crystal  symmetry  case  method  remark  result
ruthenium hafnium silicide Ru₂HfSi  #225  point defect C_Si, in the growth that favours it most  r2SCAN with HSE06 band edges  further charges may be stable  formation energy with Fermi level at valence band top (charge 0) 4.27 eV; formation energy with Fermi level at valence band top (charge -2) 5.02 eV
cristobalite-type BPO₄  #82  point defect Cl_O, in the growth that favours it most  r2SCAN with HSE06 band edges  -  formation energy with Fermi level at valence band top (charge +1) -2.09 eV; formation energy with Fermi level at valence band top (charge 0) 3.80 eV; formation energy with Fermi level at valence band top (charge -1) 9.07 eV
lithium cadmium tin sulfide Li₂CdSnS₄  #31  point defect Vac_Sn, in the growth that favours it most  r2SCAN with HSE06 band edges  further charges may be stable  formation energy with Fermi level at valence band top (charge -4) 13.93 eV
zinc-blende CdS  F-43m  N on S's site, in the growth that favours it most  r2SCAN with HSE06 band edges  -  formation energy with Fermi level at valence band top (charge +3) 2.59 eV; formation energy with Fermi level at valence band top (charge +2) 2.77 eV; formation energy with Fermi level at valence band top (charge 0) 3.55 eV; formation energy with Fermi level at valence band top (charge -1) 4.22 eV
β-Ge3N4  P63/m  Ce on Ge's site, in equilibrium with the phases into which the crystal would decompose  r2SCAN with HSE06 band edges  -  formation energy with Fermi level at valence band top (charge +3) 1.61 eV; formation energy with Fermi level at valence band top (charge +1) 2.10 eV; formation energy with Fermi level at valence band top (charge 0) 2.65 eV; formation energy with Fermi level at valence band top (charge -1) 5.92 eV; formation energy with Fermi level at valence band top (charge -2) 10.27 eV
o-HfO₂  #29  point defect Cᵢ, in the growth that favours it most  r2SCAN with HSE06 band edges  -  formation energy with Fermi level at valence band top (charge -2) 13.54 eV
gallium aluminum nitride Ga₂AlN₃  #44  point defect Mg_Ga, in the growth that favours it most  r2SCAN with HSE06 band edges  further charges may be stable  formation energy with Fermi level at valence band top (charge 0) 2.13 eV; formation energy with Fermi level at valence band top (charge -1) 2.73 eV
Ag2GeTe2S  Cmc21  Sb on Ge's site, in the growth that favours it most  r2SCAN+rVV10 with HSE06 band edges  -  formation energy with Fermi level at valence band top (charge -1) 0.89 eV
Ba3W2O9  R-3c  K on Ba's site, in the growth that favours it most  r2SCAN with HSE06 band edges  -  formation energy with Fermi level at valence band top (charge +1) 1.16 eV; formation energy with Fermi level at valence band top (charge 0) 1.46 eV; formation energy with Fermi level at valence band top (charge -1) 2.66 eV
cubic Y2O3  Ia-3  N on O's site, in the growth that favours it most  r2SCAN with HSE06 band edges  -  formation energy with Fermi level at valence band top (charge +3) -2.27 eV; formation energy with Fermi level at valence band top (charge +2) -1.15 eV; formation energy with Fermi level at valence band top (charge 0) 2.06 eV; formation energy with Fermi level at valence band top (charge -1) 4.51 eV
CsCdP3O9  Pnma  Cs vacancy, in the growth that favours it most  r2SCAN with HSE06 band edges  further charges may be stable  formation energy with Fermi level at valence band top (charge 0) 1.36 eV; formation energy with Fermi level at valence band top (charge -1) 3.09 eV
bismuth indium sulfide Bi₃In₅S₁₂  #12  point defect Sn_In, site 4i at 0.4 0 0.01, in the growth that favours it most  r2SCAN with HSE06 band edges  -  formation energy with Fermi level at valence band top (charge +1) -1.15 eV; formation energy with Fermi level at valence band top (charge -1) 2.04 eV
yttrium scandium selenide YSc₃Se₆  #11  point defect Vac_Se, site 2e at 0.45 0.25 0.11, in the growth that favours it most  r2SCAN with HSE06 band edges  further charges may be stable  formation energy with Fermi level at valence band top (charge +2) -0.86 eV; formation energy with Fermi level at valence band top (charge +1) 0.20 eV; formation energy with Fermi level at valence band top (charge 0) 1.34 eV
chalcopyrite BeGeP₂  -  point defect Al_Be, in the growth that favours it most  r2SCAN with HSE06 band edges  further charges may be stable  formation energy with Fermi level at valence band top (charge +1) -0.55 eV; formation energy with Fermi level at valence band top (charge 0) 1.02 eV
indium gallium phosphide In₇GaP₈  #216  point defect C_P, site 16e at 0.88 0.88 0.88, in the growth that favours it most  r2SCAN+rVV10 with HSE06 band edges  -  formation energy with Fermi level at valence band top (charge 0) 2.90 eV; formation energy with Fermi level at valence band top (charge -1) 2.95 eV
Ga₅As₃S₃  #25  point defect S_Ga, site 2h at 0.5 0.17 0.5, in the growth that favours it most  r2SCAN with HSE06 band edges  -  formation energy with Fermi level at valence band top (charge +1) 2.58 eV; formation energy with Fermi level at valence band top (charge 0) 2.99 eV; formation energy with Fermi level at valence band top (charge -1) 3.59 eV; formation energy with Fermi level at valence band top (charge -2) 5.05 eV; formation energy with Fermi level at valence band top (charge -3) 6.65 eV